Calculated properties

At the r2SCAN+rVV10 with HSE06 band edges level, F-43m BeTe(110) on F-43m ZnS(110) shows a valence band offset E$_{v}$(BeTe) − E$_{v}$(ZnS) of 1.72 eV.
According to r2SCAN+rVV10, F-43m SiGe(110) on Fd-3m Si(110), fit 2 (remark: this method missed its lab check) has a valence band offset E$_{v}$(SiGe) − E$_{v}$(Si) of 0.36 eV and a conduction band offset E$_{c}$(SiGe) − E$_{c}$(Si) of 0.29 eV. When the interface of Si with Si0.5Ge0.5 is measured, the valence band offset is 360 meV (Si0.5Ge0.5's edge is the higher, film, strained, on unstrained Si (y = 0), error 60 meV, in situ x-ray photoemission) and the conduction band offset is 60 meV (in size, film, 298 K, superlattice layers thicker than critical thickness, approximate, I-V transport).
At the r2SCAN+rVV10 with HSE06 band edges level, ZnSe(110) (F$\bar{4}$3m)/Ca$_{3}$PN(110) (Pm$\bar{3}$m) shows a valence band offset E$_{v}$(ZnSe) − E$_{v}$(Ca$_{3}$PN) of -1.91 eV and a conduction band offset E$_{c}$(ZnSe) − E$_{c}$(Ca$_{3}$PN) of -1.18 eV.
At the r2SCAN+rVV10 with HSE06 band edges level, Th$_{2}$N$_{2}$Te(103) (I4/mmm)/HfSe$_{3}$(10$\bar{1}$) (P2$_{1}$/m) shows a valence band offset E$_{v}$(Th$_{2}$N$_{2}$Te) − E$_{v}$(HfSe$_{3}$) of -0.36 eV and a conduction band offset E$_{c}$(Th$_{2}$N$_{2}$Te) − E$_{c}$(HfSe$_{3}$) of 0.86 eV.
According to r2SCAN+rVV10 with HSE06 band edges, GaAs(111)B (F$\bar{4}$3m)/ZnS(0001)A (P6$_{3}$mc) [4H polytype] has a valence band offset E$_{v}$(GaAs) − E$_{v}$(ZnS) of 1.45 eV and a conduction band offset E$_{c}$(GaAs) − E$_{c}$(ZnS) of -0.68 eV.
According to r2SCAN+rVV10 with HSE06 band edges, CuCrO$_{2}$(1$\bar{1}$02) (R$\bar{3}$m)/Ga$_{2}$O$_{3}$(100) (C2/m) has a valence band offset E$_{v}$(CuCrO$_{2}$) − E$_{v}$(Ga$_{2}$O$_{3}$) of 2.20 eV and a conduction band offset E$_{c}$(CuCrO$_{2}$) − E$_{c}$(Ga$_{2}$O$_{3}$) of 1.29 eV.
At the r2SCAN+rVV10 with HSE06 band edges level, PbZrO$_{3}$(001) (Pbam)/BaHfN$_{2}$(001) (P4/nmm) shows a valence band offset E$_{v}$(PbZrO$_{3}$) − E$_{v}$(BaHfN$_{2}$) of -1.07 eV and a conduction band offset E$_{c}$(PbZrO$_{3}$) − E$_{c}$(BaHfN$_{2}$) of 0.32 eV.
At the HSE level, GaAs(110) (F$\bar{4}$3m)/ZnGeAs$_{2}$(110) (I$\bar{4}$2d) (remark: not checked against measurements) shows a valence band offset E$_{v}$(GaAs) − E$_{v}$(ZnGeAs$_{2}$) of -0.09 eV and a conduction band offset E$_{c}$(GaAs) − E$_{c}$(ZnGeAs$_{2}$) of 0.20 eV.
According to r2SCAN+rVV10 with HSE06 band edges, SiC(111)B (F$\bar{4}$3m)/WS$_{2}$(0001) (P6$_{3}$/mmc) has a valence band offset E$_{v}$(SiC) − E$_{v}$(WS$_{2}$) of -0.17 eV and a conduction band offset E$_{c}$(SiC) − E$_{c}$(WS$_{2}$) of 0.55 eV.
At the r2SCAN+rVV10 with HSE06 band edges level, As$_{2}$S$_{3}$(010) (P2$_{1}$/c)/ScAlN$_{2}$(110) (Pmc2$_{1}$) [wurtzite (10-10)] shows a valence band offset E$_{v}$(As$_{2}$S$_{3}$) − E$_{v}$(ScAlN$_{2}$) of 0.13 eV and a conduction band offset E$_{c}$(As$_{2}$S$_{3}$) − E$_{c}$(ScAlN$_{2}$) of -1.38 eV.
At the r2SCAN+rVV10 with HSE06 band edges level, Pbcn MgTe2O5(001) on P42/mnm GeO2(100) shows a valence band offset E$_{v}$(MgTe$_{2}$O$_{5}$) − E$_{v}$(GeO$_{2}$) of 3.75 eV and a conduction band offset E$_{c}$(MgTe$_{2}$O$_{5}$) − E$_{c}$(GeO$_{2}$) of 3.27 eV.
According to r2SCAN+rVV10 with HSE06 band edges, P21/c Ca3WO6(10-1) on F-43m CdTe(110) has a valence band offset E$_{v}$(Ca$_{3}$WO$_{6}$) − E$_{v}$(CdTe) of -2.61 eV and a conduction band offset E$_{c}$(Ca$_{3}$WO$_{6}$) − E$_{c}$(CdTe) of 0.71 eV.
According to r2SCAN+rVV10 with HSE06 band edges, SnO(001) (P4/nmm)/CdP$_{2}$(100) (Pna2$_{1}$) has a valence band offset E$_{v}$(SnO) − E$_{v}$(CdP$_{2}$) of 0.27 eV and a conduction band offset E$_{c}$(SnO) − E$_{c}$(CdP$_{2}$) of -1.60 eV.
At the r2SCAN+rVV10 with HSE06 band edges level, Si$_{3}$N$_{4}$(11$\bar{2}$0) (P6$_{3}$/m)/SnO$_{2}$(100) (P4$_{2}$/mnm) shows a valence band offset E$_{v}$(Si$_{3}$N$_{4}$) − E$_{v}$(SnO$_{2}$) of 2.64 eV and a conduction band offset E$_{c}$(Si$_{3}$N$_{4}$) − E$_{c}$(SnO$_{2}$) of 5.58 eV.
According to r2SCAN+rVV10, AgGaTe$_{2}$(101) (I$\bar{4}$2d)/CdSnAs$_{2}$(101) (I$\bar{4}$2d), fit 2 (remark: this method missed its lab check) has a valence band offset E$_{v}$(AgGaTe$_{2}$) − E$_{v}$(CdSnAs$_{2}$) of -0.16 eV and a conduction band offset E$_{c}$(AgGaTe$_{2}$) − E$_{c}$(CdSnAs$_{2}$) of 0.45 eV.
At the r2SCAN+rVV10 with HSE06 band edges level, Rh$_{2}$S$_{3}$(001) (Pbcn)/Ag$_{2}$SeO$_{4}$(011) (Fddd) shows a valence band offset E$_{v}$(Rh$_{2}$S$_{3}$) − E$_{v}$(Ag$_{2}$SeO$_{4}$) of 0.74 eV and a conduction band offset E$_{c}$(Rh$_{2}$S$_{3}$) − E$_{c}$(Ag$_{2}$SeO$_{4}$) of -0.15 eV.